First-principles data

According to transition-state theory on r2SCAN+rVV10, the reaction O-H* + Ru(acac)3 → O-Ru(acac)2* + Hacac (Ru(acac)3 = tris(acetylacetonato)ruthenium) at a full inhibitor layer of acetic acid (bound by AcOH + OH* → C2H3O2* + H2O; 0.7 per nm²) on amorphous SiO<sub>2</sub> with a methylated surface, used as a model of SiOCH, having 2.8 Si-CH<sub>3</sub> and 1.4 OH per square nanometer (1.45 nm² cell, gas at 10 Pa) (remark: not checked against measurements; one patch of a glass that a learned potential made; the slab may have a lower form; with estimated vibrations) has a log10 of the frequency factor for desorption of the gaseous product in s⁻¹ at 250 °C of 19.3 and a log10[k<sub>des</sub>(product) (s⁻¹)] at 250 °C of 7.5.
According to transition-state theory on r2SCAN+rVV10, the reaction [C4H10O3P]H* + HfI4 → [C4H10O3P]HfI3* + HI at a full inhibitor layer of butylphosphonic acid (bound by BuPO3H2 + OH* → PC4H10O3* + H2O; 3.3 per nm²) on amorphous HfO<sub>2</sub> with 6.7 OH/nm² (1.19 nm² cell, gas at 10 Pa) (remark: not checked against measurements; one patch of a glass that a learned potential made; with estimated vibrations) has a log10 of the frequency factor for desorption of the gaseous product in s⁻¹ at 250 °C of 14.8 and a log10[k<sub>des</sub>(product) (s⁻¹)] at 250 °C of 10.2.
According to transition-state theory on r2SCAN+rVV10, the reaction [C4H10O3P]H* + Hf(NEtMe)4 → [C4H10O3P]Hf(NEtMe)3* + HNEtMe (Hf(NEtMe)4 = tetrakis(ethylmethylamido)hafnium) at a full inhibitor layer of butylphosphonic acid (bound by BuPO3H2 → PC4H10O3* + ½ H2; 5.7 per nm²), less one molecule per cell, on bare Ru(0001) (1.57 nm² cell, gas at 10 Pa) (remark: not checked against measurements; a chelated product may be lower; a product has no bond to the surface, and might desorb; the reference layer relaxed to a lower form; the separated products may be too high; with estimated vibrations) has a log10 of the frequency factor for desorption of the gaseous product in s⁻¹ at 250 °C of 20.3 and a log10[k<sub>des</sub>(product) (s⁻¹)] at 250 °C of 10.5.
At the transition-state theory on r2SCAN+rVV10 level, the reaction [C6H6N]* + WCl5 → Cl* + [C6H6N]WCl4 at a full inhibitor layer of aniline (bound by aniline → C6H6N* + ½ H2; 4.5 per nm²) on bare TiN(100) (1.78 nm² cell, gas at 10 Pa) (remark: not checked against measurements; in the adsorbed product the ligand only bridges to the surface; the separated products may be too high; with estimated vibrations) shows a log10 of the frequency factor for desorption of the gaseous product in s⁻¹ at 400 °C of 20.7 and a log10[k<sub>des</sub>(product) (s⁻¹)] at 400 °C of 11.3.